Zr2S3 [C2/m] | DFT (PBEsol) | density of states within about 0.4 eV of the Fermi energy 0.399 states/eV per atom
Au2Pd5Sb [C2/m], neutral Sb vacancy (V_Sb), 32-atom simulation cell | HSE06 hybrid DFT (remark: doubtful: the average over energy may be far from the value at the Fermi level itself, and can even change the other way) | density of states within about 0.4 eV of the Fermi energy 0.348 states/eV per atom
IrLi2Si3 [P6_3/mmc], (10-10) face, 12.9 Å thin film | vdW-DF2 (remark: doubtful: it includes the strain energy of another functional's geometry) | γ_surf 0.7 J/m2
Mn2ZrP2 [I4/mmm], (100) face, 3.8 Å thin film | r2SCAN meta-GGA | density of states within about 0.2 eV of the Fermi energy 0.483 states/eV per atom | spin polarization near E_F -18.30 % | largest local spin magnetic moment μ_spin 1.475 μ_B
HfS2Cl2 [C2/m] | r²SCAN+D3(BJ) (remark: doubtful) | effective mass of electrons 1.21 m_0
PbIn2F4 [I4/mmm], sheet, N = 2 layers | rVV10 | VBM depth below vacuum 5.0 eV
Mg2Sc3Ni2 [Cmmm], (110) surface, 7.2 Å film | PET-OMat-S (machine-learned potential) | γ_surf 1.2 J/m2
BaNb7O9 [P4/mmm], Zn substituting for Nb (site 3 of 3), 1 in 14 | BEEF-vdW (remark: doubtful: it includes the strain energy of another functional's geometry) | energy of substitution 2.4 eV
BiAu4Pd5 [P4/mmm], (110) face, 9.5 Å thin film | DFT (PBEsol) | density of states within about 0.2 eV of the Fermi energy 0.612 states/eV per atom
WMo2S6 [Cm], neutral Mo vacancy, 36-atom cell, from the pure elements | N12 (remark: doubtful: it includes the strain energy of another functional's geometry) | energy of formation 7.4 eV
RhKSe2 [R3m], (11-20) face, 7.7 Å thin film | mBEEF (remark: doubtful: it includes the strain energy of another functional's geometry) | γ_surf 0.6 J/m2
Pb3SeTe2 [Immm] | DFT (PBEsol) | cell volume per atom 32 Å3/atom
CuAu-type IrNb, Pd replacing Ir (Pd_Ir), site fraction 1/16 | r2SCAN meta-GGA | energy of substitution 0.4 eV
TlKI2 [R-3m], (11-20) face, 4.9 Å thin film | DFT-LDA | conduction band minimum below the vacuum level 2.2 eV
Ni5VP [P4/mmm] | HSE12 | density of states within about 0.4 eV of the Fermi energy 0.210 states/eV per atom | spin polarization near E_F 39.90 % | largest local spin magnetic moment μ_spin 1.687 μ_B
BiIn2LaSe4 [P2/m] | DFT (PBEsol) | formation energy from the elements -0.8 eV atom⁻¹